Computed values

BiHf3 (Pm-3n); PET-OMAD-S (machine-learned potential); v_L (polycrystal): 3.252 km s⁻¹; shear sound speed (polycrystalline): 1.495 km s⁻¹; Debye characteristic temperature from elastic data: 179.8 K